Calculated properties

Formula; Space group; Method; Density of states within about 0.4 eV of the Fermi energy [states/eV per atom]
La3Sc3As2S; Cm; BEEF-vdW; 1.180